Computed values

At the r²SCAN+U level, SrBiCr2O6 in P1, #1 shows an effective mass of electrons at an angle of 5° to [110] of 2.0 mₑ, an effective mass of electrons at an angle of 22° to [1−10] of 8.5 mₑ and a conduction-band effective mass at 22° from the normal to the (001) plane of 19 mₑ. According to r²SCAN+rVV10, C10H10F6N2Ti in Ibam, #72 has an electron effective mass me* along the b direction of 4.5 mₑ, a me* along c of 14 mₑ and a conduction-band effective mass along a of 15 mₑ.